First-principles data

| compound | case | functional | remark | result |
|---|---|---|---|---|
| otherwise H-terminated Si(001)-(2×1) with rebonded SB steps | reaction GeH3CH3(g) → GeH2CH3* + H* (dissociative adsorption) at two neighbouring rebonded atoms at a step's foot (bare Si and bare Si), lateral cell area of 4.73 nm² | RPBE//r2SCAN+rVV10 | r2SCAN+rVV10 missed its lab check on barriers | activation energy with respect to the adsorbed reactant -0.06 eV; ΔE‡ measured from the infinitely separated reactants 0.02 eV; reverse barrier 2.18 eV; max(Ej − Ei) over all states i and later states j of the reaction path 0.08 eV |
| α-cristobalite SiO2(101) surface with 4.9 single silanols/nm² | etch step (*O)2HfF2 + HF(g) → (*O)HfF3 + *OH (HF breaking the Hf-O back bond; once the site has reacted with 1 HF; Hf in place of the reacting Si atom; the site also has a dative bond to *OH), 1.63 nm² slab model | HSE06-D3(BJ)//r2SCAN+rVV10 | r2SCAN+rVV10 missed its lab check on barriers; the saddle covers only part of the step | reaction barrier measured from the adsorbed initial state 0.22 eV; transition-state energy minus the sum of the isolated reactant energies -0.36 eV; backward barrier from a reaction intermediate 0.31 eV; overall forward barrier (maximum energy rise between any two states in reaction order) 0.23 eV |